Computed values

Q: What does Boltzmann equation in r²SCAN, with Ga's mass set to 129 give for GaY$_{3}$O$_{6}$ in Cmc2$_{1}$, No. 36 (temperature: 300, mass of: Ga, mass: 129.0)?
A: The wave-like tunneling fraction of the lattice thermal conductivity at 300 K from the Boltzmann transport equation in r2SCAN with the mass of one element altered is 7.73 %, the four-phonon contribution to the total scattering rate of heat-carrying phonons at 300 K with one element's mass modified (BTE, r2SCAN) is 4.2 %, the Λ$_{50}$ at 300 K (phonon BTE, r2SCAN, mass of one element changed) is 52.9 nm, the κ$_{ph}$,a (300 K, r2SCAN BTE, modified mass for one atomic species) is 5.51 W m-1 K-1, the b-axis lattice thermal conductivity at 300 K (BTE, r2SCAN) with the atomic mass of one element changed is 4.18 W m-1 K-1 and the lattice thermal conductivity along the c axis at 300 K (BTE, r2SCAN, one element's mass modified) is 6.58 W m-1 K-1.

Q: What does Boltzmann equation in r²SCAN, with N's mass set to 59 give for spinel tin nitride (temperature: 300, mass of: N, mass: 59.0)?
A: The wave-like tunneling fraction of the lattice thermal conductivity at 300 K from the Boltzmann transport equation in r2SCAN with the mass of one element altered is 2.60 %, the four-phonon contribution to the total scattering rate of heat-carrying phonons at 300 K with one element's mass modified (BTE, r2SCAN) is 3.0 %, the Λ$_{50}$ at 300 K (phonon BTE, r2SCAN, mass of one element changed) is 121.6 nm, the κ$_{ph}$,a (300 K, r2SCAN BTE, modified mass for one atomic species) is 25.17 W m-1 K-1, the b-axis lattice thermal conductivity at 300 K (BTE, r2SCAN) with the atomic mass of one element changed is 25.17 W m-1 K-1 and the lattice thermal conductivity along the c axis at 300 K (BTE, r2SCAN, one element's mass modified) is 25.17 W m-1 K-1.